Calculated properties

- BiPdMg4 (No. 15): r2SCAN+SOC density of states within about 0.4 eV of the Fermi level 0.315 states/eV per atom
- Ti2Ta4Nb (P-1), neutral Ta-on-Ti antisite, 35-atom cell: rev-vdW-DF2 density of states within about 0.4 eV of the Fermi level 1.419 states/eV per atom
- Hf2TaSe3Te3 (Cm), sheet, 1 layer: HISS density of states within about 0.2 eV of the Fermi level 0.280 states/eV per atom
- Ti3AuAl2 (Cmmm), (010) surface, 11.7 Å film: MS-PBEl (remark: doubtful: it includes the strain energy of another functional's geometry) surface energy 1.86 J/m2
- Cd3ZnTe4 (Pmc21): CAM-B3LYP+SOC calculated widest gap near the Fermi level 3.679 eV, calculated gap between filled and empty levels 3.679 eV
- cementite (Fe3C) (Pnma): r2SCAN+rVV10 density of states within about 0.4 eV of the Fermi level 0.574 states/eV per atom, spin polarisation near the Fermi level -39.21 %, largest spin moment on one atom 2.515 μB
- ZnNi4O5 (100) surface (No. 12), 4.3 Å slab: HISS (remark: not the ground state) largest spin moment on one atom 1.559 μB
- 21R-SiC (No. 160), bismuth dopant on a silicon site (site 2 of 7), dopant: Bi, 4.76%: GGA-PBEsol (remark: doubtful) net spin moment of the cell 0.250 μB, largest spin moment on one atom 0.029 μB
- ZrBaSiO5 (No. 15), lutetium dopant on a barium site, sublattice concentration 1/4: HISS calculated widest gap near the Fermi level 5.683 eV, calculated gap between filled and empty levels 0.105 eV, net spin moment of the cell 1 μB, largest spin moment on one atom 0.186 μB
- Ta3AlB8 (P6/mmm), neutral Ta-on-Al antisite, 48-atom cell: SG4 density of states within about 0.4 eV of the Fermi level 0.269 states/eV per atom
- TiAl3-type Pd3In (I4/mmm), Rh substituting for Pd (site 2 of 2), 1 in 24: optPBE-vdW density of states within about 0.4 eV of the Fermi level 0.668 states/eV per atom
- Ga4CoRh3 (No. 123), neutral cobalt-site vacancy, periodic cell with 32 atoms: GGA-PBEsol density of states within about 0.4 eV of the Fermi level 0.393 states/eV per atom, spin polarisation near the Fermi level -0.37 %, net spin moment of the cell 0.825 μB, largest spin moment on one atom 0.424 μB
- CuRbTe3 (001) surface (No. 15), 7.7 Å slab: optB88-vdW (remark: doubtful: it includes the strain energy of another functional's geometry) surface energy 0.30 J/m2
- Sc2Co3Al (R-3m): PET-OMat-S (machine-learned potential) energy of formation -0.43 eV/atom
- KNaTl2O2 (Cm): r²SCAN mean electron mass 0.41 m_e
- pyrite-type PbO2 (001) surface, 10.8 Å slab: GGA-PBEsol ionization energy 7.59 eV
- Sn3VS3Se5 (No. 6), two-dimensional crystal, 1 monolayer: rVV10 energy of formation -0.34 eV/atom
- PdNaKSe2 (No. 36): PBEsol+DMFT largest lasting moment of a d shell in the paramagnet 0.000 μB, largest instantaneous moment of a d shell 0.773 μB
- SnLu2Cl2 (No. 164), two-dimensional crystal, 2-layer: rev-vdW-DF2 calculated band gap 0.00 eV
- V3B3C (No. 63): r2SCAN-L density of states within about 0.4 eV of the Fermi level 0.424 states/eV per atom
- CrSeI (No. 11), antimony dopant on a selenium site, sublattice concentration 1/8: rVV10 net spin moment of the cell 23 μB, largest spin moment on one atom 2.973 μB
- K2Li2ZrTe4 (C222), Nb substituting for Zr, 1 in 4: r2SCAN+D3(BJ) net spin moment of the cell 1 μB, largest spin moment on one atom 0.729 μB
- ZrSe (P63/mmc): BEEF-vdW volume 20.2 Å³/atom
- CsH2N (No. 1), carbon dopant on a nitrogen site, sublattice concentration 1/8: GGA-PBEsol calculated widest gap near the Fermi level 1.268 eV, calculated gap between filled and empty levels 1.268 eV